{"compound": "Hf2ZrSi3N8", "space_group": "P1", "system": "neutral N vacancy (site 8 of 8), 28-atom cell", "method": "GGA-PBEsol", "net spin magnetization integrated over the cell [μ_B]": 0.999, "max. atomic spin moment ms [μ_B]": 0.090}
{"compound": "Cd2Mg2S3Se", "space_group": "Pmm2", "system": "Bi substituting for Mg (next to 4 S), 25% Bi", "method": "r²SCAN", "remark": "doubtful", "net spin magnetization integrated over the cell [μ_B]": 1}
{"compound": "tetragonal Ba2HfZrO6", "space_group": "P4/mmm, no. 123", "system": "substitutional potassium on the barium site, 25% K substitution", "method": "TPSS", "remark": "doubtful", "net spin magnetization integrated over the cell [μ_B]": 0.941}
{"compound": "trigonal Cd6S5Se", "space_group": "P3m1, no. 156", "system": "substitutional arsenic on the sulfur site (site 5 of 5), 20% As substitution", "method": "r2SCAN+D3(BJ)", "remark": "doubtful", "net spin magnetization integrated over the cell [μ_B]": 0.306, "max. atomic spin moment ms [μ_B]": 0.135}
{"compound": "orthorhombic perovskite sodium magnesium trifluoride", "system": "neutral fluorine monovacancy (4-fold site), periodic cell with 40 atoms", "method": "r²SCAN", "net spin magnetization integrated over the cell [μ_B]": 1, "max. atomic spin moment ms [μ_B]": 0.019}
{"compound": "monoclinic YScAl4N6", "space_group": "Cm, no. 8", "system": "substitutional carbon on the nitrogen site (next to 3 Al and 1 Sc), 1/18 substitution", "method": "GGA-PBE", "net spin magnetization integrated over the cell [μ_B]": 0.998, "max. atomic spin moment ms [μ_B]": 0.320}
{"compound": "orthorhombic dilithium manganese silicate (Li2MnSiO4)", "space_group": "Fmm2, no. 42", "system": "neutral oxygen monovacancy (site 2 of 2), periodic cell with 32 atoms", "method": "PBE+U", "net spin magnetization integrated over the cell [μ_B]": 0.000, "max. atomic spin moment ms [μ_B]": 4.720}
{"compound": "orthorhombic La3ScO6", "space_group": "Amm2, no. 38", "system": "substitutional fluorine on the oxygen site (next to 5 La, 2 O and 1 Sc), 16.7% F substitution", "method": "r²SCAN", "net spin magnetization integrated over the cell [μ_B]": 1, "max. atomic spin moment ms [μ_B]": 0.182}
{"compound": "tetradymite-type Sb2SeTe2", "space_group": "R-3m, no. 166", "system": "substitutional titanium on the antimony site, 12.5% Ti substitution", "method": "r2SCAN+rVV10", "net spin magnetization integrated over the cell [μ_B]": 1, "max. atomic spin moment ms [μ_B]": 0.841}
{"compound": "trigonal ordered Ga0.25Al0.75N", "space_group": "P3m1, no. 156", "system": "substitutional iron on the gallium site, 1/4 substitution", "method": "revPBE", "net spin magnetization integrated over the cell [μ_B]": 5, "max. atomic spin moment ms [μ_B]": 3.873}
{"compound": "MgSiO3", "space_group": "C2/m", "system": "neutral Mg-on-Si antisite, 30-atom cell", "method": "BLYP", "net spin magnetization integrated over the cell [μ_B]": 2, "max. atomic spin moment ms [μ_B]": 0.481}
{"compound": "rhombohedral YSc3AlN5", "space_group": "R3m, no. 160", "system": "substitutional carbon on the nitrogen site (site 1 of 5), 1/15 substitution", "method": "GGA-PBEsol", "remark": "doubtful: the moment doesn't fit the electron count, so bands are partly filled on this k-mesh", "net spin magnetization integrated over the cell [μ_B]": 0.692, "max. atomic spin moment ms [μ_B]": 0.171}
{"compound": "trigonal bismuth(III) bromide (BiBr3)", "space_group": "P-31m, no. 162", "system": "substitutional tellurium on the bromine site, 16.7% Te substitution", "method": "r2SCAN+rVV10", "net spin magnetization integrated over the cell [μ_B]": 1, "max. atomic spin moment ms [μ_B]": 0.466}
{"compound": "hexagonal WCrS4", "space_group": "P-6m2, no. 187", "system": "neutral sulfur monovacancy (next to 3 Cr), periodic cell with 24 atoms", "method": "rVV10", "remark": "doubtful: the moment doesn't fit the electron count, so bands are partly filled on this k-mesh", "net spin magnetization integrated over the cell [μ_B]": 3.9, "max. atomic spin moment ms [μ_B]": 1.426}
{"compound": "alpha-caesium chloride", "system": "substitutional barium on the cesium site, 25% Ba substitution", "method": "r²SCAN", "net spin magnetization integrated over the cell [μ_B]": 0.909, "max. atomic spin moment ms [μ_B]": 0.320}
{"compound": "trigonal Hf3SSe5", "space_group": "P3m1, no. 156", "system": "substitutional bromine on the selenium site (site 1 of 5), 1/20 substitution", "method": "LDA", "remark": "doubtful", "net spin magnetization integrated over the cell [μ_B]": 0.002, "max. atomic spin moment ms [μ_B]": 0.001}
{"compound": "tetragonal lead zirconate titanate 50/50 (Pb2ZrTiO6)", "space_group": "P4mm, no. 99", "system": "substitutional nitrogen on the oxygen site (next to 1 Ti), 8.33% N substitution", "method": "GGA-PBEsol", "net spin magnetization integrated over the cell [μ_B]": 0.937, "max. atomic spin moment ms [μ_B]": 0.413}
{"compound": "cubic ZnCo2S4", "space_group": "Fd-3m, no. 227", "system": "neutral interstitial fluorine, periodic cell with 28 atoms", "method": "revPBE", "remark": "doubtful: the moment doesn't fit the electron count, so bands are partly filled on this k-mesh", "net spin magnetization integrated over the cell [μ_B]": 0.819, "max. atomic spin moment ms [μ_B]": 0.630}
{"compound": "orthorhombic Sr2Ca2SiGe", "space_group": "Pmn21, no. 31", "system": "substitutional scandium on the calcium site (next to 1 Ge and 3 Si), 1/8 substitution", "method": "AM05", "remark": "doubtful", "net spin magnetization integrated over the cell [μ_B]": 0.334, "max. atomic spin moment ms [μ_B]": 0.089}
{"compound": "perovskite potassium trifluoromagnesate", "space_group": "Pm-3m, no. 221", "system": "neutral potassium monovacancy, periodic cell with 40 atoms", "method": "LDA", "remark": "doubtful", "net spin magnetization integrated over the cell [μ_B]": 0.000, "max. atomic spin moment ms [μ_B]": 0.000}
{"compound": "Mo2S3Se", "space_group": "Pmn21", "system": "Fe substituting for Mo (next to 6 S), 25% Fe", "method": "GGA-PBEsol", "remark": "doubtful: the moment doesn't fit the electron count, so bands are partly filled on this k-mesh", "net spin magnetization integrated over the cell [μ_B]": 0.758, "max. atomic spin moment ms [μ_B]": 0.717}
{"compound": "Ca2PbO4", "space_group": "Pbam", "system": "neutral Ca vacancy, 28-atom cell", "method": "r²SCAN", "net spin magnetization integrated over the cell [μ_B]": 2, "max. atomic spin moment ms [μ_B]": 0.567}
{"compound": "Cr3AlO4Cl4", "system": "neutral chromium monovacancy (6-fold site) in a sheet, periodic cell with 24 atoms", "method": "LDA", "net spin magnetization integrated over the cell [μ_B]": 12, "max. atomic spin moment ms [μ_B]": 2.386}
{"compound": "trigonal ordered In0.25Ga0.75S", "space_group": "P3m1, no. 156", "system": "substitutional arsenic on the sulfur site (site 2 of 4), 1/16 substitution", "method": "vdW-DF-cx", "remark": "doubtful", "net spin magnetization integrated over the cell [μ_B]": 0.357, "max. atomic spin moment ms [μ_B]": 0.104}